V<sub>2</sub>WMo<sub>2</sub> (C2/m, #12) / r²SCAN / mean Bader charge (V): 0.67 e / mean Bader charge (W): -0.54 e / mean Bader charge (Mo): -0.40 e
LaMgPd<sub>2</sub> (Pmmn, #59) / r²SCAN / mean Bader charge (La): 1.51 e / mean Bader charge (Mg): 1.46 e / mean Bader charge (Pd): -1.49 e